First-principles data

wurtzite BP by r²SCAN => computed EP at the smallest direct gap 0.89 eV
GaSbO4 (space group P21212), gap: HSE06, wavelength: 532, thickness: 500 by r²SCAN => computed EP at the smallest direct gap 0.97 eV
Ba3B2Se6 (space group R-3c) by r2SCAN+rVV10 => computed EP at the smallest direct gap 0.00 eV
NbLiO2 (space group P63/mmc) by r2SCAN+rVV10 => computed EP at the smallest direct gap 3.04 eV
Cu4SrBaO4 (space group I-4m2) by r²SCAN => computed EP at the smallest direct gap 0.00 eV
zircon-type VScO4 (space group I41/amd) by r²SCAN => computed EP at the smallest direct gap 0.00 eV
BaNa4As2 (space group R-3m) by r2SCAN+rVV10 => computed EP at the smallest direct gap 7.61 eV, computed absorption onset offset E_onset − Eg 0.06 eV
AlMg4NaP4 (space group C2/m) by r²SCAN => computed EP at the smallest direct gap 0.00 eV
paraelectric SbSI (space group Pnma) by r2SCAN+rVV10 => computed EP at the smallest direct gap 0.27 eV, computed absorption onset offset E_onset − Eg 0.11 eV
NbBa3As3O (space group Pnma) by r2SCAN+rVV10 => computed EP at the smallest direct gap 0.04 eV
Be4Na7KI16 (space group Pm), gap: HSE06, wavelength: 589, thickness: 500 by r2SCAN+rVV10 => computed EP at the smallest direct gap 0.02 eV
Nb2SnO6 (space group C2/c) by r²SCAN => computed EP at the smallest direct gap 0.28 eV